Simulation summary

PBEsol on HSE06 geometries predicts that S on O's site next to Sr on Hf's site in monoclinic HfO2 (P21/c) (charge -1, spin 1/2, on the O site with 3 Hf at a mean 2.08 Å, about C1 symmetry) (remark: this charge is never the stable one) has a sum of Hf atomic spin populations of 0.02 electrons, a sum of O atomic spin populations of 0.44 electrons, a sum of S atomic spin populations of 0.52 electrons and a sum of Sr atomic spin populations of 0.02 electrons.